First-principles data

* substitutional nitrogen impurity (N_O) in amorphous In-Ga-Zn-O of composition In:Ga:Zn = 5:1:6, at an O site originally bonded to Zn at 1.99 Å, In at 2.05 Å, Zn at 2.12 Å, In at 2.31 Å: HISS (remark: a learned potential made the glass; not checked against measurements, and a related check on crystals missed; one site in one model) ΔE_rxn of O vacancy filling (½N₂ reference, charge 0 → -1, EF = EC, negative when favored) 0.81 eV, ΔE_rxn of O vacancy filling (½N₂ reference, charge +2 → -1, EF = EC, negative when favored) -0.36 eV
* gaseous GeMeBr, name: bromo(methyl)germanium: ωB97M-V without VV10//ωB97X-D3(BJ) permanent dipole moment (PDM) 2.40 D
* amorphous In-Ga-Zn oxide (In:Ga:Zn = 2:1:1), O atom (neighbours In at 2.08 Å (which has 6 O), In at 2.16 Å (5 O), In at 2.26 Å (5 O), In at 2.26 Å (6 O)), defect-free, quenched sample 3: HSE06 ΔSCF on r²SCAN geometries (remark: not checked against measurements; a learned potential made the glass) O 1s core-level binding energy shift relative to the O average in the defect-free film 0.18 eV
* water-induced Si–O bond scission in aqueous Si(OH)₃-OSiH₃ (a molecular model of SiO₂), 3 further explicit waters, in pure water, associative path: ωB97M-V/SMD//B3LYP-D4 (remark: this method missed its lab check) electronic energy of the reactant complex relative to the isolated reactants -39.4 kJ/mol, Eel(TS1, Si-O formation) − Eel(separated reactants) -7.2 kJ/mol, electronic energy of formation of the first intermediate (adduct) from the isolated reactants -10.3 kJ/mol, electronic energy of the second saddle point (2 H transferred) relative to the separated-reactant asymptote 20.3 kJ/mol, relative electronic energy of the second intermediate (adduct, separated reactants set to zero) 15.5 kJ/mol, electronic energy of the third transition state (hydrogen transfer) with respect to the separated reactants 20.6 kJ/mol
* an N vacancy near the interface of SiO2 on GaN(1-100), 1.8 Å into the GaN from interface 2, at a site bonded to 4 Ga: HSE06 (remark: one site in one model) total spin magnetization in charge state -3 0.00 Bohr magnetons, shortest distance between Ga atoms on opposite sides of the vacancy, charge state -3 2.38 Å
* B33 HfPt (Cmcm), r2SCAN structure, axes a < c < b: r2SCAN (remark: the lattice has imaginary phonons at 295 K in one or more functionals) areal ballistic conductance for transport normal to the (001) plane 0.367 ×10¹⁵ S/m², areal ballistic conductance for transport normal to the (100) plane 0.501 ×10¹⁵ S/m², areal ballistic conductance for transport normal to the (010) plane 0.387 ×10¹⁵ S/m², areal ballistic conductance for transport normal to the (110) plane 0.495 ×10¹⁵ S/m², areal ballistic conductance for transport normal to the (101) plane 0.491 ×10¹⁵ S/m², areal ballistic conductance for transport normal to the (011) plane 0.372 ×10¹⁵ S/m²
* gaseous RuO2H2, name: dihydridodioxoruthenium: ωB97M-V without VV10//ωB97X-D3(BJ) permanent dipole moment (PDM) 0.86 D
* amorphous InGaZnO4, O atom (bonded to 2 In and 1 Zn; 3.72 Å from the defect) at an O vacancy holding one H (charge +1; as H on metal; the missing O was bonded to 1 In, 1 Ga and 1 Zn; nearest metals Ga at 2.0 Å, Zn at 2.0 Å, In at 2.5 Å, Zn at 3.2 Å and In at 3.4 Å): LAK on r²SCAN geometries (remark: such values missed their lab check; a learned potential made the glass) ¹⁷O NMR quadrupolar coupling parameter C_Q 4.51 MHz
* the aqueous cleavage of the Si-Sn bond of SiH2(OH)-SnH3 (a cluster model of SiGeSn) by OH⁻, 3 further explicit waters, etchant at 1 mol/L, associative path: r²SCAN-D4/SMD//B3LYP-D4 (remark: this method missed its lab check) ΔG(separated reactants → product complex) at 25 °C -84.5 kJ/mol
* interstitial O in amorphous Ga-Zn oxide (Ga:Zn = 5:1), charge 0, as a peroxide ion, with O bonded to Ga at 1.90 Å, and O bonded to Ga at 1.92 Å, Ga at 2.01 Å: r2SCAN (remark: a learned potential made the glass) d(O–O) 1.481 Å, highest defect-mode frequency in the harmonic, fixed-host approximation 887 cm^-1, average Bader effective charge of the O in question -0.71 e
* Si(100)-2×1:H, with a single H on every dimer atom, reaction GeH4 → GeH3* + H* (opening one of the surface's Si-Si bonds), 1.18 nm² cell: r²SCAN+rVV10 Ge–Si separation at the saddle point for the bond that forms 2.73 Å, H–Si separation at the saddle point for the bond that forms 2.25 Å, Ge–H separation at the saddle point for the bond that breaks 1.84 Å, Si-Si distance at the transition state, for a bond that the reaction breaks 3.12 Å, lower bound on the magnitude of the imaginary vibrational frequency at the transition state 950 cm^-1, zero-point correction to the TS energy referenced to the separated reactants -0.05 eV
* two-atom system of uncharged Zr and Au in free space, lowest electronic state found, relative to the separate atoms: scalar-relativistic MP2 (remark: not checked against measurements) pair interaction energy at an interatomic distance of 0.35 Å 10637.6 eV, pair interaction energy at an interatomic distance of 0.8 Å 684.2 eV, pair interaction energy at an interatomic distance of 0.9 Å 412.1 eV, pair interaction energy at an interatomic distance of 1 Å 252.7 eV, pair interaction energy at an interatomic distance of 1.1 Å 157.4 eV, pair interaction energy at an interatomic distance of 1.2 Å 99.30 eV
* T-phase (P4mm) BaTiO₃ (001) layer between two grounded Pt (001) contacts, 17 cation planes thick, ending in BaO, at -3% biaxial strain, fcc Pt strained to fit the film, single domain: r²SCAN+rVV10 (remark: not checked against measurements; an interface reacted) internal electric field along the film normal (positive along the polarization) 0.9 MV/cm
* perovskite SrTiO₃ with 3 Sr replaced by La and 3 Ti by Al in a supercell of 8 formula units, one quasi-random cell, stress-free, space group P1, pseudocubic axes a ≤ b ≤ c: PBEsol on r²SCAN+rVV10 geometries (remark: not checked against measurements) ⟨Z*aa⟩ of Ti 6.53 e, average Born effective charge of Ti along the b axis 6.71 e, mean Born effective charge Z*cc of Ti 5.99 e, ⟨Z*aa⟩ of Al 3.27 e, average Born effective charge of Al along the b axis 3.25 e, mean Born effective charge Z*cc of Al 3.89 e
* silicon carbide (SiC) (P6₃mc), 4H polytype, in tension along [10-11], other stresses relaxed: r2SCAN min. Si-C distance at max. stress (neighbors defined at zero strain) 1.86 Å, largest separation of initially neighbouring silicon and carbon atoms at the highest stress reached 2.23 Å
* wurtzite AlN doped with 33.3% Lu on the cation sites, (0001) film at -3% biaxial strain, one quasi-random Al32Lu16N48 cell, uniform polarization reversal through the layered hexagonal structure: HSE06 on r²SCAN+rVV10 geometries (remark: not checked against measurements) energy barrier for polarization reversal 532.1 meV per formula unit